{"formula": "dissociation of adsorbed HCOOH into adsorbed HCOO and H on Ru(0001) with 1.9 preadsorbed Cp ligands per nm²", "case": "1.59 nm² surface supercell", "xc": "optB88-vdW//rev-vdW-DF2", "remark": "the same calculation in rev-vdW-DF2 missed its lab check on clean surfaces' barriers; any barrier to entering the layer is left out", "energy of the transition state relative to the gas-phase reactant [eV]": -0.66}
{"formula": "reaction MoO2(acac)2* → MoO(acac)2* + O* on Mo(321) precovered with 5.4 CH3 per nm²", "case": "1.67 nm² cell, acac: acetylacetonate", "xc": "r2SCAN+rVV10//rev-vdW-DF2", "remark": "the same calculation in rev-vdW-DF2 missed its lab check on clean surfaces' barriers; the barrier may be far too high, as the path may not begin at the reactant's lowest pose; the layer rearranges into a higher form than its reference, and a lower one may exist; the search may have missed a lower arrangement of the layer", "energy of the transition state relative to the gas-phase reactant [eV]": -3.80}
{"formula": "Si2H6* → SiH3SiH2* + H* on Ir(211) already carrying 12.8 × 10¹⁴ F adatoms/cm²", "case": "1.09 nm² surface supercell", "xc": "optB88-vdW//rev-vdW-DF2", "remark": "the same calculation in rev-vdW-DF2 missed its lab check on clean surfaces' barriers; the layer rearranges into a higher form than its reference, and a lower one may exist; the barrier may be too low, as DFT didn't follow the whole path; an earlier saddle may be higher", "energy of the transition state relative to the gas-phase reactant [eV]": -0.68}
{"formula": "RhCl(CO)2* → Rh(CO)2* + Cl* on Rh(211) already carrying 11.2 × 10¹⁴ H adatoms/cm²", "case": "1.07 nm² surface supercell", "xc": "r2SCAN+rVV10//rev-vdW-DF2", "remark": "the same calculation in rev-vdW-DF2 missed its lab check on clean surfaces' barriers; the barrier may be too high, as the path starts above the reactants' lowest state; any barrier to entering the layer is left out; the slab's lower magnetic state isn't used", "energy of the transition state relative to the gas-phase reactant [eV]": -3.80}